When a F substitutional on N in boron nitride (F4̄3m) (charge +2, no free-carrier scattering) is calculated with r2SCAN + T-matrix and Boltzmann transport (remark: this method missed its lab check on dopants that give free carriers; the defect's scattering is probably a little low), the critical defect density n_c for a 10% loss of lattice thermal conductivity (LTC) at 300 K is 7.5e+18 cm⁻³ and the critical defect density n_c for a 50% loss of lattice thermal conductivity (LTC) at 300 K is 1.1e+20 cm⁻³.
When a Zr substitutional on Ga in zinc-blende gallium(III) arsenide (F4̄3m) (charge +1, no free-carrier scattering) is calculated with PBEsol (partly with r2SCAN force constants) + T-matrix and Boltzmann transport (remark: the same calculation in r2SCAN missed its lab check on dopants that give free carriers; the defect's scattering is probably a little low; from a small supercell, whose images affect the defect strongly), the critical defect density n_c for a 10% loss of lattice thermal conductivity (LTC) at 300 K is 5.9e+18 cm⁻³ and the critical defect density n_c for a 50% loss of lattice thermal conductivity (LTC) at 300 K is 1.2e+20 cm⁻³.
When an Ir substitutional on C in 3C-silicon carbide (charge +1, no free-carrier scattering) is calculated with r2SCAN + T-matrix and Boltzmann transport (remark: this method missed its lab check on dopants that give free carriers; the defect's scattering is probably a little low), the critical defect density n_c for a 10% loss of lattice thermal conductivity (LTC) at 300 K is 2.6e+18 cm⁻³ and the critical defect density n_c for a 50% loss of lattice thermal conductivity (LTC) at 300 K is 3.9e+19 cm⁻³.
When a W substitutional on In in c-indium sesquioxide (C2-symmetric In site, charge +3, no free-carrier scattering) is calculated with r2SCAN + T-matrix and Boltzmann transport (remark: this method missed its lab check on dopants that give free carriers; the defect's scattering is probably a little low), the critical defect density n_c for a 10% loss of lattice thermal conductivity (LTC) at 300 K is 3.6e+19 cm⁻³ and the critical defect density n_c for a 50% loss of lattice thermal conductivity (LTC) at 300 K is 7.3e+20 cm⁻³.
We ran PBEsol (partly with r2SCAN force constants) + T-matrix and Boltzmann transport on a P substitutional on N in w-indium(III) nitride (neutral, averaged over directions) (remark: the same calculation in r2SCAN missed its lab check; the host's gap nearly or wholly closes in this functional) and found that its critical defect density n_c for a 10% loss of lattice thermal conductivity (LTC) at 300 K is 9.6e+18 cm⁻³ and its critical defect density n_c for a 50% loss of lattice thermal conductivity (LTC) at 300 K is 1.6e+20 cm⁻³.
We ran HSE06 (partly with r2SCAN force constants) + T-matrix and Boltzmann transport on an As substitutional on Al in w-aluminum nitride (charge -2, As relaxed off the site, no free-carrier scattering, averaged over directions) (remark: the same calculation in r2SCAN missed its lab check on dopants that give free carriers; the defect's scattering is probably a little low; from a small supercell, whose images affect the defect strongly) and found that its critical defect density n_c for a 10% loss of lattice thermal conductivity (LTC) at 300 K is 1.8e+18 cm⁻³ and its critical defect density n_c for a 50% loss of lattice thermal conductivity (LTC) at 300 K is 2.5e+19 cm⁻³.
When La on C's site in C (Fd-3m) (charge +1, no free-carrier scattering) is calculated with HSE06 (partly with r2SCAN force constants) + T-matrix and Boltzmann transport (remark: the same calculation in r2SCAN missed its lab check on dopants that give free carriers; from a small supercell, whose images affect the defect strongly), the critical defect density n_c for a 10% loss of lattice thermal conductivity (LTC) at 300 K is 7.7e+17 cm⁻³ and the critical defect density n_c for a 50% loss of lattice thermal conductivity (LTC) at 300 K is 1.2e+19 cm⁻³.
We ran PBEsol (partly with r2SCAN force constants) + T-matrix and Boltzmann transport on a P substitutional on O in corundum-type gallia (charge -1, no free-carrier scattering, averaged over directions) (remark: the same calculation in r2SCAN missed its lab check on dopants that give free carriers; the defect's scattering is probably a little low) and found that its critical defect density n_c for a 10% loss of lattice thermal conductivity (LTC) at 300 K is 3.7e+19 cm⁻³ and its critical defect density n_c for a 50% loss of lattice thermal conductivity (LTC) at 300 K is 6.6e+20 cm⁻³.